DFT results

SevenNet-0 (machine-learned potential) run on CoNi7 (Fm-3m), neutral Ni vacancy (next to 2 Co and 10 Ni), 32-atom cell, Ni-rich finished: formation energy E_f = 1.31 eV
PBEsol run on WMo3Se7Te (Pm), neutral Mo vacancy (next to 4 Se and 2 Te), 24-atom cell, from the pure elements (remark: doubtful: it includes the strain energy of another functional's geometry) finished: formation energy E_f = 4.07 eV
HSE06 run on La4SbTe7 (P-4m2, #115), neutral Te vacancy (site 5 of 5), 24 atoms per supercell, pure elements as reference (remark: doubtful: it includes the strain energy of another functional's geometry) finished: formation energy E_f = 3.62 eV
r2SCAN run on HfZr3CN3 (Pm-3m, #221), neutral N vacancy, 32 atoms per supercell, pure elements as reference finished: formation energy E_f = 3.77 eV
PET-MAD-S 1.6 (machine-learned potential) run on La3Rh7Au2 (C2/m), neutral Rh vacancy (7-fold site), 36-atom cell, from the pure elements finished: formation energy E_f = 1.56 eV
PET-OMat-S (machine-learned potential) run on Na2TiTeO6 (R-3, #148), neutral Ti-on-Te antisite, 40 atoms per supercell, pure elements as reference finished: formation energy E_f = -3.25 eV
PBEsol run on Pd9AuSn2 (P4/mmm), neutral Pd vacancy (site 1 of 4), 24-atom cell, from the pure elements finished: formation energy E_f = 1.36 eV
PET-OMAD-S+D3(BJ) (machine-learned potential) run on Zn6S2Se3Te (P-4m2, #115), neutral Te-on-Se antisite (site 1 of 2), 24 atoms per supercell, pure elements as reference finished: formation energy E_f = 0.75 eV
PET-OMat-S (machine-learned potential) run on WMo2S5Te (P3m1, #156), neutral Mo-on-W antisite, 63 atoms per supercell, pure elements as reference (remark: doubtful: it includes the strain energy of another functional's geometry) finished: formation energy E_f = -0.21 eV
MACE-MPA-0 (machine-learned potential) run on BaCuO2 (barium cuprate) (P3121, #152), neutral interstitial O, 36 atoms per supercell, pure elements as reference finished: formation energy E_f = -1.17 eV
BEEF-vdW run on LaNi4Zn2 (I4/mmm), neutral Ni-on-Zn antisite, 28-atom cell, from the pure elements (remark: doubtful: it includes the strain energy of another functional's geometry) finished: formation energy E_f = 0.23 eV
PBEsol run on SrPb2O2Cl2 (C2/m, #12), neutral O vacancy, 28 atoms per supercell, pure elements as reference (remark: doubtful: it includes the strain energy of another functional's geometry) finished: formation energy E_f = 3.76 eV
r²SCAN+SOC run on WPt6In (P4/mmm, #123), neutral W-on-In antisite, 32 atoms per supercell, pure elements as reference (remark: doubtful: it includes the strain energy of another functional's geometry) finished: formation energy E_f = 2.27 eV
PET-OMAD-S (machine-learned potential) run on La3Ag5Zn6 (C2/m, #12), neutral La vacancy (18-fold site), 28 atoms per supercell, pure elements as reference finished: formation energy E_f = 2.42 eV
optB86b-vdW run on CsNaTlBi (R3m, #160), neutral interstitial Tl, 32 atoms per supercell, pure elements as reference (remark: doubtful: it includes the strain energy of another functional's geometry) finished: formation energy E_f = 0.67 eV
PBEsol run on Ca3MgPd8 (Cm, #8), neutral C interstitial defect, 36 atoms per supercell, pure elements as reference (remark: doubtful) finished: formation energy E_f = 2.00 eV
HSE06 run on Y3ZrRh4 (P4/mmm), neutral Rh vacancy (8-fold site), 32-atom cell, from the pure elements (remark: doubtful: it includes the strain energy of another functional's geometry) finished: formation energy E_f = 2.02 eV
PBEsol run on Nb7Mo (P4/mmm, #123), neutral Nb vacancy (site 1 of 4), 32-atom supercell, Mo-rich conditions finished: formation energy E_f = 2.96 eV
r²SCAN+D3(BJ)-ATM run on La2Rh4Ga3Al (P-4m2, #115), neutral Rh vacancy (site 3 of 3), 30 atoms per supercell, pure elements as reference finished: formation energy E_f = 2.05 eV
PBEsol run on SrPtCuZn (R3m, #160), neutral Zn-on-Pt antisite, 32 atoms per supercell, pure elements as reference finished: formation energy E_f = 1.11 eV
r2SCAN run on Ti6Ir7Al16 (Fm-3m, #225), neutral Ti vacancy, 29 atoms per supercell, pure elements as reference finished: formation energy E_f = 2.59 eV
MACE-MPA-0 (machine-learned potential) run on ordered In0.5Al0.5P (Pmm2, #25), neutral P vacancy (site 5 of 6), 24 atoms per supercell, pure elements as reference (remark: doubtful) finished: formation energy E_f = 2.59 eV
PBEsol run on Y4AsSe3 (Cmmm, #65), neutral Se vacancy (site 2 of 2), 32 atoms per supercell, pure elements as reference finished: formation energy E_f = 4.05 eV
PET-OMat-S (machine-learned potential) run on Ta2Pt9Ni (P4/mmm, #123), neutral Ta-on-Pt antisite (site 1 of 4), 24 atoms per supercell, pure elements as reference finished: formation energy E_f = -1.68 eV
LDA run on Ca3Ga4Al2 (C2/m, #12), neutral Ga vacancy (4-fold site), 27 atoms per supercell, pure elements as reference (remark: doubtful: it includes the strain energy of another functional's geometry) finished: formation energy E_f = 1.60 eV
SevenNet-l3i5 (machine-learned potential) run on Li3NbO4 (lithium orthoniobate) (Pmn21, #31), neutral interstitial O, 32 atoms per supercell, pure elements as reference finished: formation energy E_f = 1.33 eV
PBEsol run on Hf3Ta4C7 (P1), neutral C vacancy (site 1 of 7), 42-atom cell, from the pure elements (remark: doubtful: it relaxed to a cell whose proportions differ from the given one's by over 8%) finished: formation energy E_f = 0.63 eV
PBEsol run on TiCoNiZn (F-43m, #216), neutral Zn-on-Ti antisite, 32 atoms per supercell, pure elements as reference finished: formation energy E_f = 0.93 eV
LDA run on HfPtNi4 (F-43m, #216), neutral Hf-on-Ni antisite, 24 atoms per supercell, pure elements as reference (remark: doubtful: it includes the strain energy of another functional's geometry) finished: formation energy E_f = -0.35 eV
PBEsol+D3(BJ) run on ordered K0.4Li0.6Br (C2/m, #12), neutral F interstitial defect, 30 atoms per supercell, pure elements as reference (remark: doubtful: it includes the strain energy of another functional's geometry) finished: formation energy E_f = -1.48 eV
PBEsol run on ordered HgS0.5Se0.5 (P3m1, #156), neutral S-on-Se antisite, 36 atoms per supercell, pure elements as reference finished: formation energy E_f = 0.02 eV
LDA run on ZrAuCu4 (F-43m, #216), neutral Cu-on-Zr antisite, 24 atoms per supercell, pure elements as reference (remark: doubtful: it includes the strain energy of another functional's geometry) finished: formation energy E_f = 2.84 eV